r²SCAN run on Ba2Ti6O13 [C2/m], yttrium replacing titanium (YTi) (site 3 of 3), substituted fraction x = 1/12 finished: average DOS within approximately ±0.4 eV of the Fermi level = 0.300 states/eV per atom
LDA run on WRh [P4/mmm], (110) surface, 7.7 Å film finished: average DOS within approximately ±0.2 eV of the Fermi level = 1.072 states/eV per atom
HSE06 run on Sc2Zn2O5 [P-3m1], (10-10) surface, 11.0 Å film finished: E_vac − E_VBM = 6.56 eV
r²SCAN run on RbK2I3 [Immm], barium replacing potassium (BaK), substituted fraction x = 1/10 finished: cell parameter a = 5.081 angstrom, unit-cell edge length b = 7.210 angstrom, length of lattice vector c = 15.28 angstrom, mean distance between the dopant and its 6 nearest neighbours = 3.523 angstrom, volumetric strain based on volume per atom = 0.002 %
r²SCAN run on CaPd2GeSi [P4/nmm] finished: average DOS within approximately ±0.4 eV of the Fermi level = 0.445 states/eV per atom
r²SCAN run on Tl2CdGeS4(100) [I-42m], thickness t = 7.7 Å finished: E_vac − E_VBM = 6.31 eV
r²SCAN run on LaZnC [C2/m], Ga substituting for Zn, 1 in 8 finished: average DOS within approximately ±0.4 eV of the Fermi level = 0.617 states/eV per atom
LDA run on LaAl2Si2 [P-3m1], neutral lanthanum vacancy (VLa), 45-atom cell, μi = μi(pure element) (remark: doubtful: it includes the strain energy of another functional's geometry) finished: formation energy E_f = 3.66 eV
MACE-MPA-0 (machine-learned potential) run on PtGaAl4 [Fddd], neutral platinum interstitial (Pt_i), 24-atom cell, μi = μi(pure element) finished: formation energy E_f = -0.81 eV
BEEF-vdW run on In3As2Sb [P63mc], neutral As-on-Sb antisite, 36-atom cell finished: calculated HOMO-LUMO energy gap ΔEHL = 0.000 eV
GGA-PBEsol run on monoclinic Pt3Si(010), thickness t = 11.7 Å finished: surface energy per unit area = 2.04 J/m^2
PET-OMAD-S (machine-learned potential) run on ScPdAuZn(110) [F-43m], thickness t = 11.3 Å finished: surface energy per unit area = 1.19 J/m^2
vdW-DF-C09 run on LaYAuZn [P4mm], (110) surface, 7.7 Å film finished: electron work function = 2.58 eV
OFR2 run on Ti3Ta2Ru4Co [P4mm], neutral titanium-on-tantalum antisite defect (TiTa) (site 1 of 2), 40-atom cell, μi = μi(pure element) (remark: doubtful: it includes the strain energy of another functional's geometry) finished: formation energy E_f = -0.97 eV
PET-OMat-S (machine-learned potential) run on ordered Hf2.5Zr0.5Co2(110) [P4/mmm], thickness t = 8.9 Å finished: surface energy per unit area = 1.46 J/m^2
MACE-MPA-0 (machine-learned potential) run on CaB2GeO6 [R-3], gallium replacing germanium (GaGe), substituted fraction x = 1/4 finished: ΔE_sub = 0.15 eV
GGA-PBEsol run on Ba2AgZn3Sb4 [C222], germanium replacing antimony (GeSb) (site 1 of 3), substituted fraction x = 1/12 finished: ΔE_sub = 0.09 eV
r²SCAN run on Rb2CaZn2S4 [C2/m] finished: ΔHf = -1.48 eV atom⁻¹
WC run on ordered Li2Ba0.5Sr0.5O2 [C2/m] finished: calculated band gap = 3.36 eV
GFN1-xTB (tight binding) run on ordered Ge0.625Si0.375 [P-4m2], neutral silicon-on-germanium antisite defect (SiGe) (site 1 of 3), calculated in a cell of 32 atoms finished: calculated HOMO-LUMO energy gap ΔEHL = 0.177 eV
TASK run on PtTeCl2 [P-1] finished: calculated band gap = 1.61 eV
HSE06 run on CdHg2Zn2Se5 [Imm2], (100) surface, 8.3 Å film finished: E_vac − E_VBM = 5.90 eV
vdW-DF-C09 run on AuCu5Sn3Bi3 [P3m1], neutral Au-on-Cu antisite (site 1 of 5), 36-atom cell finished: average DOS within approximately ±0.4 eV of the Fermi level = 0.388 states/eV per atom
BLYP run on NaLiScSbS4 [P2/m] (remark: doubtful) finished: hole effective mass (harmonic mean over directions) = 0.369 mₑ